Computed values

| compound | space group | case | theory | remark | result |
|---|---|---|---|---|---|
| bare ruthenium (0001) substrate | - | band of the C-C stretch of CH bonded to two C and Ru (mixed with the bend of CH bonded to two C and two Ru; the 2nd highest in wavenumber of 4 such; one mode per cell) at the reacting site after the step RuCp2 → C10H9Ru* + H* (RuCp2 dissociates at a C-H bond of a ring), lateral cell size 1.0 nm² | DFT (PBEsol) | not checked against measurements; the product may have lower forms | per-cell infrared absorption intensity for light polarized normal to the surface 1.9 km/mol |
| single gas-phase pair of neutral Tc and Re atoms | - | lowest electronic state found, unrestricted calculation | scalar-relativistic CCSD(T) | unlike r2SCAN's | excess of α over β electrons at an interatomic distance of 2 Å 0.00 |
| amorphous In-Zn-O with In:Zn = 2:1 | - | O atom (bonded to 3 In and 1 Zn; 3.04 Å from the defect) at interstitial H (charge -1; as a hydroxyl; nearest metals In at 2.5 Å, Zn at 2.5 Å, In at 2.6 Å, In at 2.7 Å and In at 3.0 Å) | DFT (r2SCAN) | such values missed their lab check; a learned potential made the glass; it may ionize in a larger cell; metals trap two of the electrons, and in HSE06 such forms are almost never as stable as charge +1 | ¹⁷O C_Q 3.44 MHz; EFG tensor asymmetry 0.63 |
| Ru-Al compound Ru2Al3 | I4/mmm | yttrium diffusion via vacancies, on the Al sublattice, in a pair with one Al vacancy | DFT (r2SCAN) | - | q_Bader(Y) at the transition state 1.31 e; local magnetic moment on Y in the transition state 0 μ_B; relaxation volume at the saddle point 7.6 Å3; d_min(Y-Ru) at the TS 2.64 Å; d_min(Y-Al) at the TS 2.75 Å |